Simulation summary

An atomically thin sheet of InGa₂Te₃ (Cm, No. 8) (number of layers: 1) was studied in HSE06+D3(BJ), where its electron effective mass equals 0.28 m₀.

a Sc₆Se₂S₃(010) slab (C2/m, No. 12) (11.0 Å thick layer) was studied in hybrid DFT (HSE06), where its electron work function equals 3.14 eV.

Within hybrid DFT (HSE06), a substitutional Ta impurity at the Hf site in HfRh₃Ge₂ (P6₃/mmc, No. 194) (substituted fraction x = 1/6) is found to have a substitutional energy of 1.59 eV.

A substitutional Sn impurity at the Mg site in normal spinel magnesium aluminate (substituted fraction x = 1/8) was studied in HSEsol, where its calculated maximum bandgap in the neighbourhood of the Fermi energy equals 3.780 eV and its calculated energy of the lowest unoccupied state relative to the highest occupied state equals 3.302 eV.

A (110) surface slab of Ti₂WRh (t ≈ 9 Å, outermost Ti atoms replaced with Hf) was studied in hybrid DFT (HSE06), where its electron work function equals 4.45 eV.

Within optB88-vdW, an Y₂IrSi₂(100) slab (P4/mbm, No. 127) (9.7 Å thick layer) is found to have an electron work function of 3.14 eV.

RuNi₄Al₅ (P4/mmm, No. 123) was studied in DFT (PBEsol), where its electronic density of states near the Fermi level (within about 0.2 eV) equals 0.464 states/eV per atom, its G_Hill equals 87.71 GPa, its isotropic Young's modulus in the Voigt–Reuss–Hill (VRH) scheme equals 226.3 GPa, its elastic tensor component C11 equals 245.3 GPa, its elastic tensor component C12 equals 143.4 GPa and its elastic tensor component C13 equals 146.2 GPa.

Within DFT (r2SCAN), YTl₂BiS₄ (P2/m, No. 10) is found to have a lattice constant a of 7.077 Å, a length of lattice vector b of 4.064 Å and a c of 7.815 Å.

Within DFT (PBEsol), a (001) film of Fe2Pt (about 11 Å thick, with Co for the outermost Fe) is found to have an electronic density of states near the Fermi level (within about 0.2 eV) of 0.910 states/eV per atom, a DOS spin polarization near EF of -45.50 % and a largest atomic spin magnetic moment of 2.822 μ_B.

InGa₂BAs₄ (R3m, No. 160) was studied in AM05, where its electronic density of states near the Fermi level (within about 0.4 eV) equals 0.039 states/eV per atom.

A substitutional Pb impurity at the Ga site (site 1 of 3) in Mg₂PdGa₈ (Cmmm, No. 65) (substituted fraction x = 1/24) was studied in DFT (PBEsol), where its electronic density of states near the Fermi level (within about 0.4 eV) equals 0.366 states/eV per atom.

Within DFT (r2SCAN), a (010) surface slab of MgNi₅ (t ≈ 11 Å, outermost Ni atoms replaced with Pd) (remark: doubtful) is found to have an electron work function of 4.81 eV.